DFT results

We ran r²SCAN+U on triclinic VW3(PO4)6 (space group P1, triclinic) and found that its mean Bader basin volume (V) is 7.8 Å³, its mean Bader basin volume (W) is 9.6 Å³, its mean Bader basin volume (P) is 2.8 Å³ and its mean Bader basin volume (O) is 16.0 Å³.
When hexagonal RbMgF3 (space group P63/mmc, hexagonal) is calculated with r2SCAN, the mean Bader basin volume (Rb) is 22.1 Å³, the mean Bader basin volume (Mg) is 4.5 Å³ and the mean Bader basin volume (F) is 14.3 Å³.
When Mg14GaSn (space group Amm2) is calculated with r2SCAN, the mean Bader basin volume (Mg) is 15.3 Å³, the mean Bader basin volume (Ga) is 38.3 Å³ and the mean Bader basin volume (Sn) is 48.9 Å³.
We ran r2SCAN on KAgB2Cl8 (space group R-3) and found that its mean Bader basin volume (K) is 22.3 Å³, its mean Bader basin volume (Ag) is 20.3 Å³, its mean Bader basin volume (B) is 2.5 Å³ and its mean Bader basin volume (Cl) is 29.0 Å³.
We ran r2SCAN on Ca2MgRh4As3 (space group P-4m2) and found that its mean Bader basin volume (Ca) is 13.2 Å³, its mean Bader basin volume (Mg) is 5.8 Å³, its mean Bader basin volume (Rh) is 21.5 Å³ and its mean Bader basin volume (As) is 20.0 Å³.
We ran r2SCAN on Hg5Tl2Te (space group Cm) and found that its mean Bader basin volume (Hg) is 29.6 Å³, its mean Bader basin volume (Tl) is 29.6 Å³ and its mean Bader basin volume (Te) is 38.0 Å³.
We ran r²SCAN+rVV10 on orthorhombic RbPbBr3 (space group Cmcm, orthorhombic) and found that its mean Bader basin volume (Rb) is 28.4 Å³, its mean Bader basin volume (Pb) is 25.2 Å³ and its mean Bader basin volume (Br) is 41.1 Å³.
When orthorhombic CrMn2B4 (space group Immm, orthorhombic) is calculated with r2SCAN, the mean Bader basin volume (Cr) is 8.1 Å³, the mean Bader basin volume (Mn) is 9.0 Å³ and the mean Bader basin volume (B) is 7.6 Å³.
We ran r²SCAN+U on trigonal Sr3Fe2VO9 (space group P-3m1, trigonal) and found that its mean Bader basin volume (Sr) is 15.2 Å³, its mean Bader basin volume (Fe) is 6.9 Å³, its mean Bader basin volume (V) is 6.1 Å³ and its mean Bader basin volume (O) is 12.0 Å³.
When orthorhombic Ca3PtN (space group Pnma, orthorhombic) is calculated with r2SCAN, the mean Bader basin volume (Ca) is 14.2 Å³, the mean Bader basin volume (Pt) is 43.7 Å³ and the mean Bader basin volume (N) is 19.8 Å³.
When cubic Ba3SrAs3 (space group P213, cubic) is calculated with r²SCAN+rVV10, the mean Bader basin volume (Ba) is 28.5 Å³, the mean Bader basin volume (Sr) is 21.5 Å³ and the mean Bader basin volume (As) is 42.7 Å³.
When monoclinic SbBO3 (space group C2/c, monoclinic) is calculated with r²SCAN+rVV10, the mean Bader basin volume (Sb) is 19.8 Å³, the mean Bader basin volume (B) is 1.6 Å³ and the mean Bader basin volume (O) is 15.6 Å³.
When cubic Ba2PtZrO6 (space group Fm-3m, cubic) is calculated with r2SCAN, the mean Bader basin volume (Ba) is 21.4 Å³, the mean Bader basin volume (Pt) is 12.0 Å³, the mean Bader basin volume (Zr) is 9.8 Å³ and the mean Bader basin volume (O) is 12.3 Å³.
When cubic Ti2RuIr (space group Fm-3m, cubic) is calculated with r2SCAN, the mean Bader basin volume (Ti) is 9.0 Å³, the mean Bader basin volume (Ru) is 18.5 Å³ and the mean Bader basin volume (Ir) is 22.0 Å³.
We ran r²SCAN+rVV10 on monoclinic C21H15FO (space group C2, monoclinic) and found that its mean Bader basin volume (C) is 10.7 Å³, its mean Bader basin volume (H) is 6.3 Å³, its mean Bader basin volume (O) is 15.8 Å³ and its mean Bader basin volume (F) is 16.9 Å³.
When monoclinic LaAg3Sn2 (space group C2/m, monoclinic) is calculated with r2SCAN, the mean Bader basin volume (La) is 23.5 Å³, the mean Bader basin volume (Ag) is 21.2 Å³ and the mean Bader basin volume (Sn) is 25.9 Å³.
When monoclinic Sr2Ag2IrO6 (space group C2/m, monoclinic) is calculated with r2SCAN, the mean Bader basin volume (Ag) is 27.1 Å³, the mean Bader basin volume (Sr) is 17.8 Å³, the mean Bader basin volume (Ir) is 10.8 Å³ and the mean Bader basin volume (O) is 15.2 Å³.
When fluorite-type ScH2 is calculated with r2SCAN, the mean Bader basin volume (Sc) is 10.7 Å³ and the mean Bader basin volume (H) is 8.2 Å³.
When ScFeGa (space group Imma) is calculated with r2SCAN, the mean Bader basin volume (Sc) is 11.7 Å³, the mean Bader basin volume (Fe) is 16.9 Å³ and the mean Bader basin volume (Ga) is 18.8 Å³.
We ran r2SCAN on trigonal Y6FeSi2S14 (space group P3, trigonal) and found that its mean Bader basin volume (Y) is 14.5 Å³, its mean Bader basin volume (Fe) is 10.8 Å³, its mean Bader basin volume (Si) is 5.3 Å³ and its mean Bader basin volume (S) is 26.2 Å³.
We ran r²SCAN+rVV10 on orthorhombic MnTaTe5 (space group Cmcm, orthorhombic) and found that its mean Bader basin volume (Mn) is 12.4 Å³, its mean Bader basin volume (Ta) is 15.0 Å³ and its mean Bader basin volume (Te) is 33.8 Å³.
We ran r2SCAN on BaAgScS3 (space group Pnma) and found that its mean Bader basin volume (Ag) is 18.1 Å³, its mean Bader basin volume (Ba) is 26.1 Å³, its mean Bader basin volume (Sc) is 10.4 Å³ and its mean Bader basin volume (S) is 28.2 Å³.
When triclinic C7H9CoNO7 (space group P-1, triclinic) is calculated with r²SCAN+U+rVV10, the mean Bader basin volume (N) is 12.1 Å³, the mean Bader basin volume (H) is 3.0 Å³, the mean Bader basin volume (Co) is 9.4 Å³, the mean Bader basin volume (C) is 7.9 Å³ and the mean Bader basin volume (O) is 16.2 Å³.
We ran r2SCAN on Sc4Ti2N3S3 (space group C2/c) and found that its mean Bader basin volume (Sc) is 9.4 Å³, its mean Bader basin volume (Ti) is 9.5 Å³, its mean Bader basin volume (N) is 14.0 Å³ and its mean Bader basin volume (S) is 21.2 Å³.
We ran r2SCAN on β-SnB4O7 and found that its mean Bader basin volume (Sn) is 18.1 Å³, its mean Bader basin volume (B) is 1.2 Å³ and its mean Bader basin volume (O) is 11.4 Å³.
When BaAgPuSe3 (space group Cmcm) is calculated with r²SCAN+rVV10, the mean Bader basin volume (Ag) is 20.3 Å³, the mean Bader basin volume (Ba) is 27.1 Å³, the mean Bader basin volume (Pu) is 21.1 Å³ and the mean Bader basin volume (Se) is 32.0 Å³.
When monoclinic La2Fe (space group C2/m, monoclinic) is calculated with r2SCAN, the mean Bader basin volume (La) is 32.1 Å³ and the mean Bader basin volume (Fe) is 25.4 Å³.
We ran r2SCAN on tetragonal Ir4Zn5 (space group I4/mmm, tetragonal) and found that its mean Bader basin volume (Ir) is 17.1 Å³ and its mean Bader basin volume (Zn) is 11.0 Å³.
When orthorhombic Sc5CoAu2 (space group Pbam, orthorhombic) is calculated with r2SCAN, the mean Bader basin volume (Sc) is 12.4 Å³, the mean Bader basin volume (Co) is 30.3 Å³ and the mean Bader basin volume (Au) is 33.3 Å³.
We ran r2SCAN on orthorhombic CaCe2RhPt2Pb3 (space group Amm2, orthorhombic) and found that its mean Bader basin volume (Ca) is 13.8 Å³, its mean Bader basin volume (Ce) is 20.6 Å³, its mean Bader basin volume (Rh) is 21.3 Å³, its mean Bader basin volume (Pt) is 28.3 Å³ and its mean Bader basin volume (Pb) is 26.3 Å³.
When BaCuZn3 (space group Cmcm) is calculated with r2SCAN, the mean Bader basin volume (Ba) is 25.7 Å³, the mean Bader basin volume (Cu) is 16.3 Å³ and the mean Bader basin volume (Zn) is 18.9 Å³.
When tetragonal Hf2ZnSb3 (space group P-4m2, tetragonal) is calculated with r2SCAN, the mean Bader basin volume (Hf) is 15.5 Å³, the mean Bader basin volume (Zn) is 16.7 Å³ and the mean Bader basin volume (Sb) is 28.3 Å³.